We ran HSE06 on r2SCAN+rVV10 geometries on a slab model of the orthorhombic Pca21 Hf₀.₅Zr₀.₅O₂ (011) surface (free-standing, 4 cation layers) (polar axis c, Hf and Zr in alternate planes, 1×2 cell, with 1 × (O²⁻ added on the positive face and O²⁻ taken off on the negative face) per 75 Å² cell, faces named by its polarization as cut) (remark: not checked against measurements) and found that its parent-crystal ΔE vs. bulk monoclinic (P21/c) is 66.5 meV per cation.
We ran LDA on r2SCAN+rVV10 geometries on a t-ZrO₂ (001) slab in vacuum (P42/nmc, 4 cation layers) (lattice allowed to relax in the film plane, areas evaluated as cut, nothing adsorbed, axes of the 3.6 × 3.6 × 5.2 Å cell) (remark: not checked against measurements) and found that its parent-crystal ΔE vs. bulk monoclinic (P21/c) is 54.7 meV per cation.
We ran HSE06 on r2SCAN+rVV10 geometries on a t-HfO₂ (112) slab in vacuum (P42/nmc, 5 cation layers) (symmetry-restricted bare slab, Miller indices for a 3.6 × 3.6 × 5.2 Å cell) (remark: not checked against measurements) and found that its parent-crystal ΔE vs. bulk monoclinic (P21/c) is 154.7 meV per cation.